Calculated properties

orthorhombic Ga3PBi2 (space group Imm2, #44) by DFT-r2SCAN => electronic density of states near the Fermi level (within about 0.2 eV) 0.034 states/eV per atom
PdNi3 (space group Cmmm) by DFT-PBEsol => electronic density of states near the Fermi level (within about 0.2 eV) 1.642 states/eV per atom, mean Fermi speed 2.409 10⁵ m/s, spin polarization ratio near the Fermi energy -78.79 %, GH 94.37 GPa, Young's modulus E in the Hill approximation 247.1 GPa, highest spin magnetic moment among all atomic sites 0.727 μ_B